Calculated properties

Compound, Space group, Functional, Shear modulus [GPa], Elastic modulus [GPa], expt.
Ca3Al2O6, R-3, r2SCAN+rVV10, 57, 147, Ca3Al2O6 (Pa-3): Young's modulus 145 GPa
ordered AgGa0.5Al0.5Te2, "I-4, No. 82", DFT-r2SCAN, 18, 47, -
yavapaiite-type BaTi(PO4)2, -, DFT-r2SCAN, 46, 113, -
RaNb8O14, "Pbam, No. 55", DFT-r2SCAN, 114, 286, -
Er2PtAu, "Pmc2_1, No. 26", DFT-r2SCAN, 34, 92, -
Mn4C, "Pm-3m, No. 221", DFT-r2SCAN, 94, 215, -
Sr2LaNbO6, P21/c, DFT-r2SCAN, 58, 151, -
HgBeS2, Pna21, r2SCAN+rVV10, 34, 89, -
Hf4C3, "C2/m, No. 12", DFT-r2SCAN, 132, 324, -
Sc3Ni3Zn, Cmcm, DFT-r2SCAN, 37, 100, -
Ba6Rh2Ag, "C2/m, No. 12", DFT-r2SCAN, 6, 15, -
CaSb3, "P-1, No. 2", DFT-r2SCAN, 22, 54, -
Mn2Co3Si, "P6_3/mmc, No. 194", DFT-r2SCAN, 85, 217, -
As4Se5, "P2_1, No. 4", r2SCAN+rVV10, 7, 18, -
BaCaBi, "I4/mmm, No. 139", r2SCAN+rVV10, 21, 52, -
SrFeSbO5, "P-1, No. 2", r2SCAN+U, 48, 126, -
Li5ReO5, "C2/m, No. 12", DFT-r2SCAN, 69, 172, -
MnCo6As4, "P-6m2, No. 187", DFT-r2SCAN, 66, 175, -
HgBiAs, "P3m1, No. 156", r2SCAN+rVV10, 14, 36, -
SrCu4Ag, Cmmm, DFT-r2SCAN, 33, 88, -
LuZnGaO4, "P2/m, No. 10", DFT-r2SCAN, 67, 179, -
Ruddlesden-Popper Ba2ZrO4, I4/mmm, r2SCAN+rVV10, 60, 156, -
Sc3S2, R-3m, r2SCAN+rVV10, 48, 122, -
Ho5PS4, "I4/m, No. 87", DFT-r2SCAN, 57, 144, -